- Mo(CO)6/Mo(321): rev-vdW-DF2 (remark: some starts fell apart, so it may be short-lived) shortest bond between an Mo atom of the adsorbate and an Mo atom of the surface 2.89 angstrom, d(C_ads–Mo_surf), shortest 2.13 angstrom, d(O_ads–Mo_surf), shortest 2.12 angstrom, d_max(Mo-C) within the adsorbate 2.30 angstrom, d_max(C-O) within the adsorbate 1.43 angstrom